First-principles data

SevenNet-0 (machine-learned potential) predicts that tetragonal CoMnTaSc in P4mm has a bulk modulus K of 182 GPa.
rVV10 gives monoclinic ordered W₀.₅Mo₀.₅O₃ in Pm a bulk modulus K of 65 GPa.
PET-OMat-S (machine-learned potential) predicts that Pd3Pt5 in I4/mmm has a bulk modulus K of 214 GPa.
SevenNet-0+D3(BJ) (machine-learned potential) gives monoclinic HgCdMgO₃ in Cm a bulk modulus K of 98 GPa.
PET-OMat-S (machine-learned potential) gives HfTiAg in I4mm a bulk modulus K of 105 GPa.
DFT-PBEsol predicts that monoclinic In₂Sc₃YN₆ in C2/m has a bulk modulus K of 190 GPa.
DFT-PBEsol predicts that trigonal In₂Cu₂AuNi in P3m1 has a bulk modulus K of 137 GPa.
AM05 gives Zr2BC in R-3m a bulk modulus K of 200 GPa.
DFT-PBEsol gives trigonal SnSi₅C₆ in P3m1 a bulk modulus K of 201 GPa.
DFT-PBE gives monoclinic AlSc₂N₃ in P2/m a bulk modulus K of 206 GPa.
MACE-MPA-0 (machine-learned potential) gives orthorhombic Cd₃SSeTe in Imm2 a bulk modulus K of 41 GPa.
As measured, ZnSiO3 (clinopyroxene P21/c) has a bulk modulus of 68 GPa (high-pressure phase). DFT-PBEsol gives rhombohedral ZnSiO₃ in R3c a bulk modulus K of 249 GPa.
GFN1-xTB (tight binding) gives Cu4BrCl3 in P-43m a bulk modulus K of 57 GPa.
PBE+D3 predicts that orthorhombic Al₂GaAs₃ in Imm2 has a bulk modulus K of 69 GPa.
rigid-ion Morse (force field) predicts that BaSr3Sn4O12 in Im-3m has a bulk modulus K of 155 GPa.
SevenNet-l3i5 (machine-learned potential) gives rhombohedral Al₂Ru₄NbTi in R3̄m a bulk modulus K of 203 GPa.
DFT (r2SCAN) predicts that L12 Pb₃La has a bulk modulus K of 52 GPa.
DFT-PBEsol gives orthorhombic SnSi₂Ge₃ in Imm2 a bulk modulus K of 70 GPa.
MACE-MPA-0 (machine-learned potential) gives orthorhombic SnCuNi₂ in Ama2 a bulk modulus K of 140 GPa.
DFT-PBE predicts that TaNb2P3 in C2 has a bulk modulus K of 194 GPa.
DFT-PBEsol gives YScCu2 in P4/mmm a bulk modulus K of 86 GPa.
DFT-PBEsol predicts that monoclinic PdFeAs₂Se₂ in P2₁ has a bulk modulus K of 134 GPa.
DFT-PBEsol predicts that Ta2Ga3 in P4/m has a bulk modulus K of 160 GPa.
PET-MAD-S 1.6 (machine-learned potential) predicts that orthorhombic ZnHg₂S₃ in Imm2 has a bulk modulus K of 60 GPa.